Calculated properties

Q: What does optB88-vdW//rev-vdW-DF2 give for CH₂CHCHCH₂O(ads) → CH₂CHCHCHO(ads) + H(ads) on the Rh(211) surface (remark: not checked against measurements)?
A: The ΔrE for separately adsorbed species is -0.73 eV.

Q: What does optB88-vdW//rev-vdW-DF2 give for the reaction Al(CH3)2(Cp)* → Al(CH3)2* + (Cp)* on Al/Sc-terminated Al3Sc(111) (remark: this method puts whole depositions too far uphill)?
A: The ΔrE for separately adsorbed species is -0.97 eV.